N substituting for O (next to 2 Ta) in Pb2ZrTaO6 (space group P4/mmm) (8.33% N) was studied in DFT-r2SCAN, where its lattice parameter a equals 5.774 Å, its cell parameter along the c axis equals 4.205 Å, its ⟨d⟩ from the doped site to its 2 NNs equals 1.921 Å and its lattice volume change on a per-atom basis equals 0.718 %.
F(O) (site 4 of 4) in Mg₇ZnO₈ (space group P2/m) (1 in 16) was studied in SevenNet-0 (machine-learned potential), where its energy of substitution equals 1.49 eV.
Pb substituting for Al in Sc2AlN3 (space group Cmc21) (1 in 6) was studied in DFT-PBE, where its total spin moment per cell equals 0.926 Bohr magnetons and its maximum site-projected spin moment equals 0.102 Bohr magnetons.
Within HSE06@PBE, V(Zr) (q = 0) in ZrHfO₄ (space group P-4m2) (24-atom cell) is found to have a calculated largest eigenvalue gap in the neighborhood of the Fermi level of 3.246 eV, a calculated gap between the highest occupied and lowest unoccupied levels of 1.573 eV, a total spin moment per cell of 4 Bohr magnetons and a maximum site-projected spin moment of 0.406 Bohr magnetons.